We ran ωB97X-D3(BJ) on gaseous ScCp2Br⁻ (doublet, anion of: bromobis(cyclopentadienyl)scandium) and found that its Hirshfeld charge q(Sc) is 0.22 e, its Hirshfeld partial charge on each cyclopentadienyl group is -0.40 e, its Hirshfeld charge q(Br) is -0.42 e, its Hirshfeld N$_{α}$ − N$_{β}$ for the Sc atom is 0.74, its Hirshfeld spin population on each cyclopentadienyl ligand is 0.12 and its Hirshfeld N$_{α}$ − N$_{β}$ for the Br atom is 0.01.